{"compound": "CaAu2In2", "system": "(100)-cut slab, around 9 Å in thickness, indices relative to the ordered structure's axes, outermost In exchanged for Ge", "method": "PBEsol", "computed VBM–CBM gap [eV]": 0.0}
{"compound": "(110) Y5CuIn4 surface", "space_group": "P4/mmm", "system": "7.4 Å thin film", "method": "HSE06", "computed VBM–CBM gap [eV]": 0.0}
{"compound": "(110) tetratantalum hafnium pentacarbide surface", "space_group": "I4/m", "system": "10.0 Å thin film", "method": "SCAN+rVV10", "computed VBM–CBM gap [eV]": 0.0}
{"compound": "SrLaAsS", "space_group": "R3m", "system": "(11-20) surface, 8.6 Å film", "method": "N12-SX", "computed VBM–CBM gap [eV]": 1.6}
{"compound": "Sc6ZnSe5", "space_group": "C2/m", "method": "HISS", "computed VBM–CBM gap [eV]": 0.0}
{"compound": "(110) Cs2SrSn2S4 surface", "space_group": "C2/m", "system": "7.9 Å thin film", "method": "HLE16", "computed VBM–CBM gap [eV]": 1.9}
{"compound": "MnAs2F12", "space_group": "P-1", "system": "2D slab, 2-layer", "method": "rVV10", "computed VBM–CBM gap [eV]": 1.5}
{"compound": "TiNb", "system": "(110) film, about 14 Å thick, with Zn for the outermost Nb", "method": "PBEsol", "computed VBM–CBM gap [eV]": 0.0}
{"compound": "HfPdCu", "space_group": "I4mm", "system": "(100) surface, 8.4 Å film", "method": "HSEsol", "computed VBM–CBM gap [eV]": 0.0}
{"compound": "(10-10) Sc3IrGa5 surface", "space_group": "P-62m", "system": "11.4 Å thin film", "method": "PBEsol", "computed VBM–CBM gap [eV]": 0.0}
{"compound": "(010) La2RhSn4 surface", "space_group": "Amm2", "system": "11.5 Å thin film", "method": "PBEsol", "computed VBM–CBM gap [eV]": 0.0}
{"compound": "Ag2CdGeSTe3", "space_group": "Cm", "method": "TASK", "computed VBM–CBM gap [eV]": 0.7}
{"compound": "Pd6Cu5Ge", "system": "(010)-cut slab, ≈13-Å-thick layer, indices in the ordered crystal's lattice basis", "method": "PBEsol", "computed VBM–CBM gap [eV]": 0.0}
{"compound": "(110) Mo8Ru surface", "space_group": "I4/mmm", "system": "13.2 Å thin film", "method": "HSE06", "computed VBM–CBM gap [eV]": 0.0}
{"compound": "CdO", "space_group": "I4/mcm", "system": "(101) surface, 8.0 Å film", "method": "r2SCAN", "computed VBM–CBM gap [eV]": 0.9, "experimental value": "bulk CdO (Fm-3m): optical gap 2.3 eV (direct)"}
{"compound": "(100) EuRh2Ge2 surface", "space_group": "I4/mmm", "system": "4.1 Å thin film", "method": "HSEsol", "computed VBM–CBM gap [eV]": 0.0}
{"compound": "SiCN2", "space_group": "Pmn2_1", "method": "HSE06", "computed VBM–CBM gap [eV]": 2.7}
{"compound": "(110) FePd4 surface", "space_group": "I4/m", "system": "4.3 Å thin film", "method": "r2SCAN+SOC", "computed VBM–CBM gap [eV]": 0.0}
{"compound": "Pd7GaAs2", "space_group": "I4/mmm", "system": "(100) surface, 3.9 Å film", "method": "WC", "computed VBM–CBM gap [eV]": 0.0}
{"compound": "Tl2ZrBr6", "space_group": "R-3", "system": "2D slab, 2-layer", "method": "LDA", "computed VBM–CBM gap [eV]": 2.5}
{"compound": "TiNi2Al5", "system": "(100)-cut slab, around 8 Å in thickness, indices relative to the ordered structure's axes, outermost Al exchanged for Ru", "method": "HSE06", "computed VBM–CBM gap [eV]": 0.0}
{"compound": "CoNiCu2", "space_group": "R3m", "method": "r2SCAN", "computed VBM–CBM gap [eV]": 0.0}
{"compound": "Pu4Bi3Sb", "space_group": "Pm-3m", "method": "HSE06", "computed VBM–CBM gap [eV]": 0.0}
{"compound": "ScAuZnIn", "space_group": "F-43m", "method": "HISS+SOC", "computed VBM–CBM gap [eV]": 0.0}